Calculated properties

According to DD-PBE0 on HSE06 geometries, the point defect W_i in GaAs (charge +2, spin 1, about C3v symmetry, nucleus: As with 4 Ga at 2.38 to 2.47 Å, 5.07 Å from the atom with the most spin, mean of 3 alike) has a C_Q(⁷⁵As) of 59.6 MHz and a ∫(ρ↑ − ρ↓) dV over the atom's Voronoi cell of 0.020 electrons.